- LiMnMo2O8 (C2/m, #12): r2SCAN+U energy of formation -2.01 eV per atom
- Mg3Au (P63/mmc, #194): r2SCAN energy of formation -0.37 eV per atom
- UIr2Ge2 (P4/nmm): r2SCAN energy of formation -0.65 eV per atom
- CsAuSb (Cmcm, #63): r2SCAN energy of formation -0.56 eV per atom
- Pt2Si3 (P63/mmc, #194): r2SCAN energy of formation -0.54 eV per atom
- Sn2OF5 (C2/m): r2SCAN+rVV10 energy of formation -2.54 eV per atom
- Cs2PbZnF6 (P4mm, #99): PBE0 energy of formation -2.58 eV per atom
- CsMn2P2 (I4/mmm): r2SCAN+rVV10 energy of formation -0.68 eV per atom